{"compound": "wurtzite ZnS", "system": "P = 16 GPa", "method": "PBEsol on HSE06 bands + spin-orbit coupling", "electron mobility at 300 K (mean over directions) [cm²/(V s)]": 292.1, "electron mobility at 300 K (along c) [cm²/(V s)]": 300.0, "hole mobility at 300 K (mean over directions) [cm²/(V s)]": 71.22, "hole mobility at 300 K (in the basal plane) [cm²/(V s)]": 82.45, "hole mobility at 300 K (along c) [cm²/(V s)]": 48.77, "experimental value": "ZnS (cubic, F-43m) at ambient pressure: hole mobility 0.001 m²/(V s), or 10 cm²/(V s) (298 K); ZnS (phase not stated) at ambient pressure: electron mobility 180 cm²/(V s) (298 K), hole mobility 10 cm²/(V s) (single crystal, 300 K); ZnS (wurtzite, P63mc) at ambient pressure: electron mobility 165 cm²/(V s) (along c, drift mobility); ZnS (β, zincblende, F-43m) at ambient pressure: hole mobility 10 cm²/(V s)"}
{"compound": "2H-SnS2", "space_group": "P-3m1", "system": "-1.6% biaxial strain in the (0001) plane", "method": "PBEsol on HSE06 bands + spin-orbit coupling", "electron mobility at 300 K (mean over directions) [cm²/(V s)]": 73.79, "electron mobility at 300 K (in the strained plane, on average) [cm²/(V s)]": 80.95, "electron mobility at 300 K (normal to the strained plane) [cm²/(V s)]": 59.48, "hole mobility at 300 K (mean over directions) [cm²/(V s)]": 19.00, "hole mobility at 300 K (in the strained plane, on average) [cm²/(V s)]": 22.17, "hole mobility at 300 K (normal to the strained plane) [cm²/(V s)]": 12.66, "experimental value": "unstrained SnS2 (P-3m1): electron mobility 50 cm²/(V s) (single crystal)"}
{"compound": "KYS2", "space_group": "R-3m", "method": "PBEsol on HSE06 bands + spin-orbit coupling", "electron mobility at 300 K (mean over directions) [cm²/(V s)]": 35.20, "electron mobility at 300 K (in the basal plane) [cm²/(V s)]": 38.77, "electron mobility at 300 K (along c) [cm²/(V s)]": 28.07}
{"compound": "AlBN₂", "space_group": "P3m1, no. 156", "system": "ε_biax = +2.4% in the (10-10) plane", "method": "PBEsol on HSE06 bands + spin-orbit coupling", "electron mobility at 300 K (mean over directions) [cm²/(V s)]": 128.9, "electron mobility at 300 K (in the strained plane, on average) [cm²/(V s)]": 147.5, "electron mobility at 300 K (normal to the strained plane) [cm²/(V s)]": 91.72}
{"compound": "zinc blende CdSe", "method": "PBEsol on HSE06 bands + spin-orbit coupling", "electron mobility at 300 K (mean over directions) [cm²/(V s)]": 748.5, "hole mobility at 300 K (mean over directions) [cm²/(V s)]": 50.08, "experimental value": "electron mobility 500 cm²/(V s) (β, single crystal, 300 K, largest measured, nearly pure), hole mobility 10 cm²/(V s) (zincblende, intrinsic)"}
{"compound": "zinc blende AlP", "space_group": "F-43m, no. 216", "system": "ε_biax = -4.5% in the (001) plane", "method": "PBEsol on HSE06 bands + spin-orbit coupling", "electron mobility at 300 K (mean over directions) [cm²/(V s)]": 617.2, "electron mobility at 300 K (in the strained plane, on average) [cm²/(V s)]": 546.3, "electron mobility at 300 K (normal to the strained plane) [cm²/(V s)]": 758.8, "hole mobility at 300 K (mean over directions) [cm²/(V s)]": 150.6, "hole mobility at 300 K (in the strained plane, on average) [cm²/(V s)]": 163.5, "hole mobility at 300 K (normal to the strained plane) [cm²/(V s)]": 124.8, "experimental value": "unstrained AlP (zincblende, F-43m): electron mobility 80 cm²/(V s) (300 K, intrinsic)"}
{"compound": "zinc blende GaP", "method": "PBEsol on HSE06 bands + spin-orbit coupling", "electron mobility at 300 K (mean over directions) [cm²/(V s)]": 281.9, "hole mobility at 300 K (mean over directions) [cm²/(V s)]": 237.9, "experimental value": "electron mobility 200 cm²/(V s) (zincblende, 300 K), hole mobility 150 cm²/(V s) (298 K)"}
{"compound": "delafossite AgInO2", "space_group": "R-3m", "method": "PBEsol on HSE06 bands + spin-orbit coupling", "electron mobility at 300 K (mean over directions) [cm²/(V s)]": 344.9, "electron mobility at 300 K (in the basal plane) [cm²/(V s)]": 305.5, "electron mobility at 300 K (along c) [cm²/(V s)]": 423.7, "hole mobility at 300 K (mean over directions) [cm²/(V s)]": 17.32, "hole mobility at 300 K (in the basal plane) [cm²/(V s)]": 18.73, "hole mobility at 300 K (along c) [cm²/(V s)]": 14.52, "experimental value": "AgInO2 (delafossite, R-3m): electron mobility 1.4 cm²/(V s) (film, 3.3e+20 carriers per cm³, 298 K, Hall mobility, n-type, Sn doped), electron mobility 1.4 cm²/(V s) (film, 3.3e+20 carriers per cm³, 298 K, Hall mobility, Sn-doped, degenerate n-type)"}
{"compound": "CaGaSiH", "space_group": "P3m1, no. 156", "method": "PBEsol on HSE06 bands + spin-orbit coupling", "electron mobility at 300 K (mean over directions) [cm²/(V s)]": 289.5, "electron mobility at 300 K (in the basal plane) [cm²/(V s)]": 351.6, "electron mobility at 300 K (along c) [cm²/(V s)]": 165.2, "electron mobility at 300 K (in the strained plane, on average) [cm²/(V s)]": 351.6, "electron mobility at 300 K (normal to the strained plane) [cm²/(V s)]": 165.2, "hole mobility at 300 K (mean over directions) [cm²/(V s)]": 421.9}
{"compound": "zinc blende GaN", "space_group": "F-43m, no. 216", "method": "PBEsol on HSE06 bands + spin-orbit coupling", "electron mobility at 300 K (mean over directions) [cm²/(V s)]": 1855, "hole mobility at 300 K (mean over directions) [cm²/(V s)]": 87.45, "experimental value": "electron mobility 760 cm²/(V s) (β, 300 K), hole mobility 350 cm²/(V s) (zincblende, 300 K, p-type, acceptor concentration 1e13 cm-3)"}
{"compound": "ordered ZnS₀.₅Se₀.₅", "space_group": "P3m1, no. 156", "system": "ε_biax = +1.6% in the (0001) plane", "method": "PBEsol on HSE06 bands + spin-orbit coupling", "electron mobility at 300 K (mean over directions) [cm²/(V s)]": 455.9, "electron mobility at 300 K (in the strained plane, on average) [cm²/(V s)]": 455.0, "electron mobility at 300 K (normal to the strained plane) [cm²/(V s)]": 457.6, "hole mobility at 300 K (mean over directions) [cm²/(V s)]": 63.21, "hole mobility at 300 K (in the strained plane, on average) [cm²/(V s)]": 82.05, "hole mobility at 300 K (normal to the strained plane) [cm²/(V s)]": 25.54}
{"compound": "cubic CdS", "space_group": "F-43m, no. 216", "method": "PBEsol on HSE06 bands + spin-orbit coupling", "electron mobility at 300 K (mean over directions) [cm²/(V s)]": 384.4, "electron mobility at 300 K (in the strained plane, on average) [cm²/(V s)]": 384.4, "electron mobility at 300 K (normal to the strained plane) [cm²/(V s)]": 384.4, "hole mobility at 300 K (mean over directions) [cm²/(V s)]": 29.28, "hole mobility at 300 K (in the strained plane, on average) [cm²/(V s)]": 29.28, "hole mobility at 300 K (normal to the strained plane) [cm²/(V s)]": 29.28, "experimental value": "electron mobility 20 cm²/(V s) (sphalerite); CdS (P63mc): hole mobility 0.005 m²/(V s) (300 K, pure)"}
{"compound": "wurtzite ZnO", "space_group": "P63mc", "method": "PBEsol on HSE06 bands + spin-orbit coupling", "electron mobility at 300 K (mean over directions) [cm²/(V s)]": 316.6, "electron mobility at 300 K (in the basal plane) [cm²/(V s)]": 341.9, "electron mobility at 300 K (along c) [cm²/(V s)]": 266.2, "experimental value": "electron mobility 200 cm²/(V s) (wurtzite, bulk), electron mobility 150 cm²/(V s) (in the basal plane), electron mobility 170 cm²/(V s) (wurtzite, single crystal, along c, 300 K, Hall mobility)"}
{"compound": "ordered In₀.₅Ga₀.₅N", "space_group": "R-3m, no. 166", "method": "PBEsol on HSE06 bands + spin-orbit coupling", "electron mobility at 300 K (mean over directions) [cm²/(V s)]": 573.8, "electron mobility at 300 K (in the basal plane) [cm²/(V s)]": 570.4, "electron mobility at 300 K (along c) [cm²/(V s)]": 580.6, "electron mobility at 300 K (in the strained plane, on average) [cm²/(V s)]": 570.4, "electron mobility at 300 K (normal to the strained plane) [cm²/(V s)]": 580.6, "hole mobility at 300 K (mean over directions) [cm²/(V s)]": 76.08}
{"compound": "MgZnO2", "space_group": "P-6m2", "system": "+1% uniaxial strain along [1-100]", "method": "PBEsol on HSE06 bands + spin-orbit coupling", "electron mobility at 300 K (mean over directions) [cm²/(V s)]": 229.3, "electron mobility at 300 K (along the stress) [cm²/(V s)]": 241.3, "electron mobility at 300 K (across the stress, on average) [cm²/(V s)]": 223.3}
{"compound": "ScInN2", "space_group": "R-3m", "method": "PBEsol on HSE06 bands + spin-orbit coupling", "remark": "doubtful", "electron mobility at 300 K (mean over directions) [cm²/(V s)]": 110.2, "electron mobility at 300 K (in the basal plane) [cm²/(V s)]": 106.9, "electron mobility at 300 K (along c) [cm²/(V s)]": 116.9, "hole mobility at 300 K (mean over directions) [cm²/(V s)]": 148.6, "hole mobility at 300 K (in the basal plane) [cm²/(V s)]": 183.5, "hole mobility at 300 K (along c) [cm²/(V s)]": 79.00}
{"compound": "InAlP2", "space_group": "P3m1", "system": "+0.8% biaxial strain in the (0001) plane", "method": "PBEsol on HSE06 bands + spin-orbit coupling", "electron mobility at 300 K (mean over directions) [cm²/(V s)]": 128.9, "electron mobility at 300 K (in the strained plane, on average) [cm²/(V s)]": 137.3, "electron mobility at 300 K (normal to the strained plane) [cm²/(V s)]": 112.2, "hole mobility at 300 K (mean over directions) [cm²/(V s)]": 135.9, "hole mobility at 300 K (in the strained plane, on average) [cm²/(V s)]": 166.2, "hole mobility at 300 K (normal to the strained plane) [cm²/(V s)]": 75.32, "experimental value": "Al0.5In0.5P (alloy, F-43m): electron mobility 400 cm²/(V s) (1e+17 carriers per cm³, 300 K, n-type, Se-doped)"}
{"compound": "InAl₂BN₄", "space_group": "P-42m, no. 111", "system": "-2% strain applied along the [001] axis", "method": "PBEsol on HSE06 bands + spin-orbit coupling", "electron mobility at 300 K (mean over directions) [cm²/(V s)]": 689.1, "electron mobility at 300 K (along the stress) [cm²/(V s)]": 472.3, "electron mobility at 300 K (across the stress, on average) [cm²/(V s)]": 797.5, "hole mobility at 300 K (mean over directions) [cm²/(V s)]": 208.5, "hole mobility at 300 K (along the stress) [cm²/(V s)]": 360.7, "hole mobility at 300 K (across the stress, on average) [cm²/(V s)]": 132.4}
{"compound": "diamond cubic Si", "space_group": "Fd-3m, no. 227", "method": "PBEsol on HSE06 bands + spin-orbit coupling", "electron mobility at 300 K (mean over directions) [cm²/(V s)]": 1475, "hole mobility at 300 K (mean over directions) [cm²/(V s)]": 553.4, "experimental value": "electron mobility 1400 cm²/(V s) (diamond structure, 293 K), hole mobility 480 cm²/(V s) (approximate)"}
{"compound": "wurtzite BeO", "space_group": "P63mc", "system": "at 10 GPa", "method": "PBEsol on HSE06 bands + spin-orbit coupling", "electron mobility at 300 K (mean over directions) [cm²/(V s)]": 391.3, "electron mobility at 300 K (in the basal plane) [cm²/(V s)]": 401.7, "electron mobility at 300 K (along c) [cm²/(V s)]": 370.4}
{"compound": "Mg₂Si", "space_group": "Fm-3m, no. 225", "method": "PBEsol on HSE06 bands + spin-orbit coupling", "electron mobility at 300 K (mean over directions) [cm²/(V s)]": 514.8, "electron mobility at 300 K (along the stress) [cm²/(V s)]": 514.8, "electron mobility at 300 K (across the stress, on average) [cm²/(V s)]": 514.8, "experimental value": "electron mobility 405 cm²/(V s) (300 K)"}
{"compound": "SrAlGeH", "space_group": "P3m1, no. 156", "method": "PBEsol on HSE06 bands + spin-orbit coupling", "electron mobility at 300 K (mean over directions) [cm²/(V s)]": 174.1, "electron mobility at 300 K (in the basal plane) [cm²/(V s)]": 236.2, "electron mobility at 300 K (along c) [cm²/(V s)]": 49.99, "electron mobility at 300 K (in the strained plane, on average) [cm²/(V s)]": 236.2, "electron mobility at 300 K (normal to the strained plane) [cm²/(V s)]": 49.99, "hole mobility at 300 K (mean over directions) [cm²/(V s)]": 231.0}
{"compound": "ZnSiN₂", "space_group": "R-3m, no. 166", "system": "ε_biax = +1% in the (11-20) plane", "method": "PBEsol on HSE06 bands + spin-orbit coupling", "electron mobility at 300 K (mean over directions) [cm²/(V s)]": 125.0, "electron mobility at 300 K (in the strained plane, on average) [cm²/(V s)]": 124.7, "electron mobility at 300 K (normal to the strained plane) [cm²/(V s)]": 125.6}
{"compound": "BeHgS₂", "space_group": "R3m, no. 160", "method": "PBEsol on HSE06 bands + spin-orbit coupling", "electron mobility at 300 K (mean over directions) [cm²/(V s)]": 292.9, "electron mobility at 300 K (in the basal plane) [cm²/(V s)]": 238.7, "electron mobility at 300 K (along c) [cm²/(V s)]": 401.4, "electron mobility at 300 K (along the stress) [cm²/(V s)]": 401.4, "electron mobility at 300 K (across the stress, on average) [cm²/(V s)]": 238.7, "hole mobility at 300 K (mean over directions) [cm²/(V s)]": 25.73}
{"compound": "ordered Sc₀.₅Al₀.₅N", "space_group": "R-3m, no. 166", "system": "ε_biax = -2.4% in the (0001) plane", "method": "PBEsol on HSE06 bands + spin-orbit coupling", "electron mobility at 300 K (mean over directions) [cm²/(V s)]": 534.1, "electron mobility at 300 K (in the strained plane, on average) [cm²/(V s)]": 512.8, "electron mobility at 300 K (normal to the strained plane) [cm²/(V s)]": 576.7, "hole mobility at 300 K (mean over directions) [cm²/(V s)]": 249.6, "hole mobility at 300 K (in the strained plane, on average) [cm²/(V s)]": 148.5, "hole mobility at 300 K (normal to the strained plane) [cm²/(V s)]": 451.8}
{"compound": "antifluorite Li2S", "space_group": "Fm-3m", "system": "+3% biaxial strain in the (110) plane", "method": "PBEsol on HSE06 bands + spin-orbit coupling", "electron mobility at 300 K (mean over directions) [cm²/(V s)]": 106.4, "electron mobility at 300 K (in the strained plane, on average) [cm²/(V s)]": 108.2, "electron mobility at 300 K (normal to the strained plane) [cm²/(V s)]": 102.8}
{"compound": "B3 BeSe", "system": "ε_biax = -2.25% in the (001) plane", "method": "PBEsol on HSE06 bands + spin-orbit coupling", "electron mobility at 300 K (mean over directions) [cm²/(V s)]": 720.1, "electron mobility at 300 K (in the strained plane, on average) [cm²/(V s)]": 617.1, "electron mobility at 300 K (normal to the strained plane) [cm²/(V s)]": 926.1, "hole mobility at 300 K (mean over directions) [cm²/(V s)]": 527.7, "hole mobility at 300 K (in the strained plane, on average) [cm²/(V s)]": 559.6, "hole mobility at 300 K (normal to the strained plane) [cm²/(V s)]": 463.9}
{"compound": "rock salt SrSe", "method": "PBEsol on HSE06 bands + spin-orbit coupling", "electron mobility at 300 K (mean over directions) [cm²/(V s)]": 53.14}
{"compound": "TiSiC₂", "space_group": "P-4m2, no. 115", "method": "PBEsol on HSE06 bands + spin-orbit coupling", "electron mobility at 300 K (mean over directions) [cm²/(V s)]": 235.9, "electron mobility at 300 K (in the basal plane) [cm²/(V s)]": 290.0, "electron mobility at 300 K (along c) [cm²/(V s)]": 127.8, "electron mobility at 300 K (in the strained plane, on average) [cm²/(V s)]": 208.9, "electron mobility at 300 K (normal to the strained plane) [cm²/(V s)]": 290.0, "hole mobility at 300 K (mean over directions) [cm²/(V s)]": 241.4}
{"compound": "wurtzite InN", "space_group": "P6₃mc, no. 186", "system": "P = 10 GPa", "method": "PBEsol on HSE06 bands + spin-orbit coupling", "electron mobility at 300 K (mean over directions) [cm²/(V s)]": 2856, "electron mobility at 300 K (in the basal plane) [cm²/(V s)]": 3184, "electron mobility at 300 K (along c) [cm²/(V s)]": 2199, "hole mobility at 300 K (mean over directions) [cm²/(V s)]": 51.42, "hole mobility at 300 K (in the basal plane) [cm²/(V s)]": 59.50, "hole mobility at 300 K (along c) [cm²/(V s)]": 35.27, "experimental value": "InN (wurtzite, P63mc): electron mobility 3200 cm²/(V s) (298 K, low doping); InN (wurtzite, P63mc) at ambient pressure: electron mobility 3200 cm²/(V s), hole mobility 30 cm²/(V s) (300 K)"}
{"compound": "orthorhombic SiS₂", "space_group": "Ibam, no. 72", "system": "+1.2% strain applied along the [100] axis", "method": "PBEsol on HSE06 bands + spin-orbit coupling", "electron mobility at 300 K (mean over directions) [cm²/(V s)]": 67.88, "electron mobility at 300 K (along the stress) [cm²/(V s)]": 81.85, "electron mobility at 300 K (across the stress, on average) [cm²/(V s)]": 60.90, "hole mobility at 300 K (mean over directions) [cm²/(V s)]": 27.47, "hole mobility at 300 K (along the stress) [cm²/(V s)]": 36.27, "hole mobility at 300 K (across the stress, on average) [cm²/(V s)]": 23.07}
{"compound": "AlH3", "space_group": "R-3c", "method": "PBEsol on HSE06 bands + spin-orbit coupling", "electron mobility at 300 K (mean over directions) [cm²/(V s)]": 659.6, "electron mobility at 300 K (in the basal plane) [cm²/(V s)]": 462.6, "electron mobility at 300 K (along c) [cm²/(V s)]": 1054}